Simulation summary

- B1 InAs, under biaxial strain of -0.8% in the (111) plane: SevenNet-l3i5 (machine-learned potential) softest optical mode frequency at q = 0 (negative if unstable) 58.21 1/cm
- Ag3Cu3Sn2 in Pmm2: PET-OMat-S (machine-learned potential) arithmetic mean of the Voigt and Reuss shear moduli 16.85 GPa, isotropic Young's modulus in the Voigt–Reuss–Hill (VRH) scheme 47.42 GPa
- InAlPSb in Pmm2, under biaxial strain of +1% in the (001) plane: HSE06 calculated Eg^dir 0.748 eV
- FeCo2Pt in Pmmm: AM05 calculated VBM–CBM gap 0.0 eV